{"formula": "Mg2CdZnO4", "sg": "P4/mmm", "case": "neutral F interstitial, 32-atom cell, from the pure elements", "xc": "r2SCAN+rVV10", "ΔE_f [eV]": -0.24}
{"formula": "HfSiC2", "sg": "P3m1", "case": "neutral Si-on-C antisite (next to 1 Hf and 3 Si), 32-atom cell, from the pure elements", "xc": "DFT-r2SCAN", "ΔE_f [eV]": 1.77}
{"formula": "triclinic BiSb₃Se₂Te₄", "sg": "P1", "case": "neutral Bi-on-Se antisite (BiSe) (next to 1 Bi and 5 Sb), 30-atom host supercell, chemical potentials taken from the elemental phases", "xc": "RPBE+D3", "remark": "doubtful: it includes the strain energy of another functional's geometry", "ΔE_f [eV]": 1.50}
{"formula": "trigonal ordered In₀.₂₅Ga₀.₇₅Te₀.₂₅Se₀.₇₅", "sg": "P3m1", "case": "neutral interstitial Ga (Gaᵢ), -2.4% biaxial strain in the (0001) plane of the ordered structure, 32-atom supercell, referenced to the pure elements", "xc": "MACE-MPA-0+D3(BJ) (machine-learned potential)", "ΔE_f [eV]": 0.60}
{"formula": "PbSi4C5", "sg": "R3m", "case": "neutral Si vacancy (site 4 of 4), 30-atom cell, from the pure elements", "xc": "DFT-PBE", "ΔE_f [eV]": 6.97}
{"formula": "tetragonal ordered Cd₀.₇₅Zn₀.₂₅S", "sg": "P4̄2m", "case": "neutral interstitial Zn (Znᵢ), referenced to the elemental phases, 32 atoms per supercell, biaxial ε_∥ = -0.5% in (001)", "xc": "DFT (LDA)", "remark": "doubtful: it includes the strain energy of another functional's geometry", "ΔE_f [eV]": 1.97}
{"formula": "D88 pentatitanium trisilicide", "case": "neutral Ti vacancy (VTi) (15-fold site), supercell of 32 atoms, under silicon-rich conditions", "xc": "DFT-PBEsol", "ΔE_f [eV]": 2.50}
{"formula": "orthorhombic ordered TiSi₀.₇₅Ge₀.₂₅", "sg": "Fmmm", "case": "neutral Ge vacancy (VGe), 32-atom host supercell, chemical potentials taken from the elemental phases", "xc": "LAK", "remark": "doubtful: it includes the strain energy of another functional's geometry", "ΔE_f [eV]": 1.65}
{"formula": "orthorhombic ordered Ge₀.₂₅Si₀.₇₅O₂", "sg": "Cmmm", "case": "neutral O vacancy (VO) (site 2 of 3), 24-atom host supercell, chemical potentials taken from the elemental phases", "xc": "DFT-PBEsol", "ΔE_f [eV]": 5.34}
{"formula": "monoclinic TaNbC", "sg": "P2/m", "case": "neutral Ta vacancy (VTa), 24-atom host supercell, chemical potentials taken from the elemental phases", "xc": "SevenNet-0 (machine-learned potential)", "ΔE_f [eV]": 3.94}
{"formula": "orthorhombic ordered Zr₀.₂₅Hf₀.₇₅O₂", "sg": "Pmmm", "case": "neutral O vacancy (VO) (site 4 of 4), 24-atom host supercell, chemical potentials taken from the elemental phases", "xc": "AM05", "ΔE_f [eV]": 7.16}
{"formula": "trigonal In₃AsSb₂", "sg": "P3m1", "case": "neutral Sb vacancy (VSb) (site 1 of 2), 24-atom host supercell, chemical potentials taken from the elemental phases", "xc": "DFT-PBEsol", "ΔE_f [eV]": 2.02}
{"formula": "HfSn2S5Se", "sg": "P3m1", "case": "neutral Sn interstitial, 36-atom cell, from the pure elements", "xc": "PBE+D3(BJ)", "remark": "doubtful", "ΔE_f [eV]": 0.30}
{"formula": "Ga3Al5P4Sb4", "sg": "R3m", "case": "neutral Al vacancy (site 3 of 5), 48-atom cell, from the pure elements", "xc": "DFT-PBE", "ΔE_f [eV]": 2.63}
{"formula": "trigonal ordered W₀.₅Mo₀.₅N", "sg": "P3m1", "case": "neutral W vacancy (VW) (site 1 of 2), 32-atom host supercell, chemical potentials taken from the elemental phases", "xc": "DFT-r2SCAN", "ΔE_f [eV]": 0.31}
{"formula": "periclase (magnesia)", "case": "neutral O vacancy (VO), supercell of 32 atoms, under magnesium-rich conditions", "xc": "PET-OMat-S+D3(BJ) (machine-learned potential)", "ΔE_f [eV]": 1.51}
{"formula": "NbS₂ (niobium disulphide)", "case": "neutral Nb vacancy (VNb) in a sheet, supercell of 36 atoms, under sulfur-rich conditions", "xc": "SevenNet-l3i5 (machine-learned potential)", "ΔE_f [eV]": 2.04}
{"formula": "trigonal ScIrAs", "sg": "P31m", "case": "neutral interstitial Ir (Irᵢ), 27-atom host supercell, chemical potentials taken from the elemental phases", "xc": "DFT-PBEsol", "ΔE_f [eV]": 3.39}
{"formula": "orthorhombic IrWO₅", "sg": "Amm2", "case": "neutral O vacancy (VO) (next to 2 Ir and 1 W), 28-atom host supercell, chemical potentials taken from the elemental phases", "xc": "DFT-r2SCAN", "ΔE_f [eV]": 2.61}
{"formula": "rhombohedral W₂MoN₃", "sg": "R32", "case": "neutral B interstitial (Bᵢ), 24-atom host supercell, chemical potentials taken from the elemental phases", "xc": "DFT-PBE", "remark": "doubtful: it includes the strain energy of another functional's geometry", "ΔE_f [eV]": 3.80}
{"formula": "Li2Be2GeS", "sg": "P4mm", "case": "neutral Ge vacancy, 24-atom cell, from the pure elements", "xc": "DFT-PBE", "ΔE_f [eV]": 2.61}
{"formula": "Ta3WN4", "sg": "P-6m2", "case": "neutral Ta-on-W antisite, 32-atom cell, from the pure elements", "xc": "DFT-r2SCAN", "ΔE_f [eV]": -2.84}
{"formula": "SrAl4", "sg": "I4/mmm", "case": "neutral Al vacancy (5-fold site), 25-atom cell, Sr-rich", "xc": "DFT-PBEsol", "ΔE_f [eV]": 0.58}
{"formula": "orthorhombic Nb₃SnS₈", "sg": "Imm2", "case": "neutral S vacancy (VS) (site 3 of 4), 24-atom host supercell, chemical potentials taken from the elemental phases", "xc": "PBE+D3(BJ)", "ΔE_f [eV]": 2.66}